Computed values

substoichiometric polar Pca2_1 ZrO₂ with uncompensated oxygen vacancies occupying 6.25% of the O sublattice, stress-free, Zr32O60 cell, single domain, axis 1 the long one and 3 along the polarization as counted from fluorite by r²SCAN+rVV10 -> frozen-ion piezoelectric constant e33 0.66 C/m2, internal-relaxation part of the piezoelectric stress coefficient e33 -3.14 C/m2, clamped-ion elastic stiffness constant c33 383 GPa
gas-phase reaction CH3CH(CH3)NCHCH3 → CH3CHCH3 + CH3CHN by a collision-limit estimate on PBE0-D3(BJ) with Lindemann falloff (remark: not checked against measurements) -> log10(k_max / s⁻¹) at 300 °C in 100 Pa N₂, with k_max an upper bound on the rate constant -6.8
amorphous InGaZnO4, Zn atom (bonded to 4 O at 1.93 to 2.07 Å), defect-free, quenched sample 4 by r²SCAN with semicore states (remark: such values missed their lab check; a learned potential made the glass) -> ⁶⁷Zn quadrupole coupling constant (C_Q) 17.4 MHz
otherwise H-covered 4H-SiC(0001), reaction SiCl2(g) → SiCl2* (addition to dangling bonds; one Si atom bonds to the bare site) at a bare Si atom, a neighbouring Si bears H, 0.98 nm² cell by ωB97M-V//r²SCAN+rVV10 with a CCSD(T) cluster correction (remark: not checked against measurements) -> energy of reaction, from isolated reactants to product -1.56 eV
wurtzite gallium nitride (No. 186), arsenic–boron defect pair (AsN–BGa), in its lowest form at each charge by hybrid DFT (HSE06) (remark: not checked against measurements) -> (+2/+1) defect level above the top of the valence band 0.50 eV, rate of change with pressure of ET − EV for the (+2/+1) level -20 meV/GPa, pressure coefficient of EC − ε(+2/+1) 58 meV/GPa
Zr(NEtMe)4 adsorbed on Si(110), with one H on each top Si atom, coverage 0.60 per nm², intact by r²SCAN+rVV10 -> E_def(surface) 0.01 eV, adsorbate preparation energy 0.18 eV, ΔE_int of the deformed adsorbate and slab -0.86 eV, nonlocal dispersion component of E_ads -0.63 eV
the reaction CH4* → CH3* + H* on Ru(10-11) by optB88-vdW//rev-vdW-DF2 (remark: not checked against measurements) -> ΔE_rxn (species adsorbed separately) -0.49 eV
rutile SnO2 (P42/mnm), Ru on Sn's site by DD-RSH-CAM -> nearest-neighbour Ru–O distance, charge state -1 2.05 angstrom, Δr(Ru) from the lattice site, q = -1 0.00 angstrom
β-silicon nitride (No. 176), arsenic replacing silicon (AsSi), charge -2, spin 1/2, about C1 symmetry, nucleus: N with 2 Si at 1.64 Å, 2.46 Å from the atom with the most spin by DD-PBE0 on HSE06 geometries (remark: this charge is never the stable one) -> ¹⁴N Fermi contact hyperfine constant 43.6 MHz, dipolar hyperfine coupling T of ¹⁴N (A∥ = A_iso + 2T) 5.92 MHz, ¹⁴N nuclear quadrupole coupling constant -1.49 MHz, site spin magnetisation (Voronoi-cell integration) 0.132 electrons
isolated neutral C–Ga atom pair, lowest electronic state found by scalar-relativistic r²SCAN -> relative energy E_rel of the second-lowest vs. the lowest electronic configuration found at 1 Å 0.07 eV, relative energy E_rel of the second-lowest vs. the lowest electronic configuration found at 1.1 Å 0.54 eV, relative energy E_rel of the second-lowest vs. the lowest electronic configuration found at 1.4 Å 0.45 eV, relative energy E_rel of the second-lowest vs. the lowest electronic configuration found at 1.5 Å 0.07 eV, relative energy E_rel of the second-lowest vs. the lowest electronic configuration found at 1.6 Å 0.51 eV
a-In–Ga–Zn–O with cation ratio In:Ga:Zn = 5:1:6, In atom (neighbours O at 2.15, 2.15, 2.17, 2.20, 2.20 and 2.31 Å; nearest metal In at 3.13 Å; 5.35 Å from the defect) at an O vacancy (charge +1; the missing O was bonded to 1 In and 2 Zn; nearest metals Zn at 1.9 Å, Zn at 1.9 Å, In at 2.3 Å, Zn at 2.8 Å and Zn at 3.1 Å) by HSE06 on r²SCAN geometries (remark: not checked against measurements; a learned potential made the glass; it may ionize in a larger cell; this method's Ga and In couplings were 30 to 70% too small in two measured radicals; the isotropic part lacks core polarization; this form is never the stable one in HSE06) -> isotropic hyperfine constant A_iso of ¹¹⁵In 100 MHz, weakest principal hyperfine coupling to the indium-115 nucleus 97.0 MHz, principal ¹¹⁵In hyperfine coupling constant of intermediate magnitude 98.0 MHz, ¹¹⁵In hyperfine interaction along the principal axis of strongest coupling 104 MHz
iridium (No. 225), interstitial hydrogen at a coherent (111) twin boundary by RPBE on r²SCAN geometries (remark: not checked against measurements) -> segregation energy at the lowest-energy site in the fault (negative = bound) 0.004 eV
complex formation equilibrium HF + [ZrF(OH)(H₂O)₆]²⁺ ⇌ [ZrF₂(H₂O)₆]²⁺ + H₂O in aqueous medium by ωB97M-V/SMD//B3LYP-D4 with no outer waters (remark: not checked against measurements, and ωB97M-V/SMD's mean absolute error on binding constants is 8.1 log units) -> log Keq at 25 °C 9.5, standard molar Gibbs energy of reaction at 25 °C -54.3 kJ/mol
Ge(100)-(2×1), with one SH and one H on each dimer, and every SH on the same side of the row, recoil ejection of Ge(SH) from the surface, kick along the outward normal to the group Ge(SH) as a whole, which has 3 Ge-Ge bonds to the surface and whose Ge lies 2.38 Å below the highest atom, 1.28 nm² cell at 0 K, one trajectory after a recoil of 6.926 eV by r²SCAN molecular dynamics -> Ge(SH) kinetic energy perpendicular to the surface at 16.19 fs 6.01 eV, Ge(SH) kinetic energy perpendicular to the surface at 31.59 fs 4.45 eV, Ge(SH) kinetic energy perpendicular to the surface at 51.39 fs 2.93 eV, Ge(SH) kinetic energy perpendicular to the surface at 73.39 fs 2.07 eV, Ge(SH) kinetic energy perpendicular to the surface at 101.99 fs 1.52 eV, Ge(SH) kinetic energy perpendicular to the surface at 134.12 fs 1.10 eV
β-gallium oxide, nickel replacing gallium (NiGa), on the Ga site with 6 O neighbours at a mean 2.00 Å, net spin 1 μB at charge 0 and 2 μB at charge -1 by DFT (r2SCAN) -> ΔQ (0/-1) 1.72 amu^½ Å, largest atom displacement on changing charge state, 0/-1 0.17 angstrom
one iodine atom incorporated on the platinum sublattice of PtSi at 4.0 Å below the silicon-terminated (011) face, axes b < a < c by BEEF-vdW on rescaled rev-vdW-DF2 geometries (remark: the same calculation in rev-vdW-DF2 missed its lab check on pure metals; a whole plane shifted sideways, so it may depend on the slab's size; metastable, as a structure with a displaced host atom lies over 1 eV lower) -> I_Pt defect formation energy with chemical potentials fixed by gas-phase HI minus ½ H₂ for I and the elemental solid for Pt 5.83 eV
the aqueous equilibrium [Hf(OH)6]²⁻ + H3PO4 ⇌ [Hf(HPO4)(OH)4(H2O)]²⁻ + H2O, ligand, in any protonation state: phosphate by PBE0-D3(BJ)/SMD//B3LYP-D4 with no outer waters (remark: not checked against measurements, and ωB97M-V/SMD's mean absolute error on binding constants is 8.1 log units) -> log Keq at 25 °C 23.4
HfO₂:Sr (Pca2₁, 3.12% cation-site substitution, 1.56% of O sites vacant for charge balance), stress-free, one quasi-random Hf31SrO63 cell, single domain, axis 1 the long one and 3 along the polarization as counted from fluorite by DFT (LDA) (remark: not checked against measurements) -> piezoelectric constant e33 -1.46 C/m2, piezoelectric constant e31 -1.16 C/m2, piezoelectric constant e32 -1.45 C/m2, piezoelectric constant e15 -0.15 C/m2, piezoelectric constant e24 0.63 C/m2
AlN(0001) with 3/4 ML NH₂ and 1/4 ML NH₃ on the top-layer Al atoms, reaction NH2* + aniline → NHPh* + NH3, 1.00 nm² cell by HSE06-D3(BJ)//r²SCAN+rVV10 (remark: not checked against measurements; other bonds change too; the polar slab has an unscreened field) -> ΔEr for non-interacting reactants going to non-interacting products 0.28 eV, desorption energy of the gaseous by-product 0.32 eV
amorphous SiO₂ with 4.1 Si-CH₃ groups/nm², surface Si atom (bonded to 2 O and C, and to O of the adsorbate; 1.8 Å below the adsorbate-free surface's top heavy atom) beside reacted atomic O (turned into CH3O (with CH3 from the slab, on Si)), coverage 0.69 per nm² by PBEsol ΔSCF on r²SCAN+rVV10 geometries (remark: its lab check passed, but had no case like this; one small patch, and a learned potential made the glass; other products may be lower) -> Si 2p3/2 BE (vs. E_vac of the adsorbate-free surface, one-point calibration to experiment) 106.92 eV, Si 2p3/2 relative binding energy (substrate line set to zero) -0.91 eV
gas-phase reaction SO2Cl2 → SO2Cl + Cl by CCSD(T)//PBE0-D3(BJ) (remark: not checked against measurements) -> BDE at 298 K 245.4 kJ/mol
the reaction Al(CH2CHCH2)(CH3)2* → Al(CH2CHCH2)(CH3)* + CH3* on Al/Ir-terminated IrAl(110) by optB88-vdW//rev-vdW-DF2 (remark: the same calculation in rev-vdW-DF2 missed its lab check; close to its periodic image, so may depend on the cell's size) -> intrinsic activation energy of the surface step, from the adsorbed reactant 0.41 eV, TS energy vs. gas-phase reactant -2.24 eV
ZrO₂:Y,Ge (antipolar Pbca, Y = 6.25% of cations, Ge = 3.12% of cations, compensating V_O = 1.56% of O sites), stress-free, one quasi-random Zr29Y2GeO63 cell by DFT (PBEsol) (remark: not checked against measurements) -> total energy difference with respect to the polar Pca2_1 polymorph -5.3 meV per formula unit
reaction HI* + O* → OH* + I* on Si-terminated MnP-type RhSi(011) (axes b < a < c) by harmonic transition-state theory on RPBE//rev-vdW-DF2 (remark: probably too high; no saddle, as the path falls straight to the products) -> log10 of the reverse rate constant in s⁻¹ at 300 °C, per site at unit coverages -6.0